Simulation summary

Task: estimate the r2SCAN+rVV10 result for the etch step *AlF3 + *O + HF(g) + HF(g) → *AlF3-F + *O-H + HF(g), where F is shared with Al (HF splitting its H-F bond over AlF3 and O, with a second HF as the proton's relay) on fluorinated α-Al2O3(1-102), with 8.2 terminal F and 8.2 bridging F per nm² (1.22 nm² cell) (remark: the surface is metastable, as it has a lower form).
Answer: new aluminum–fluorine bond length in the product 1.82 Å and new oxygen–hydrogen bond length in the product 1.00 Å

Q: What does r2SCAN+rVV10 give for the etch step *Al + *NH + HF(g) + H2O(g) → *Al-F + *NH-H + H2O(g) (HF splitting its H-F bond over Al and NH, with H2O as the proton's relay) on AlN(101̄0) surface passivated with one fluorine atom on every top-layer aluminum and one hydrogen atom on every top-layer nitrogen (0.93 nm² cell) (remark: the product has a lower form)?
A: The interatomic distance between the newly bonded Al and F atoms in the product is 1.72 Å and the interatomic distance between the newly bonded N and H atoms in the product is 1.04 Å.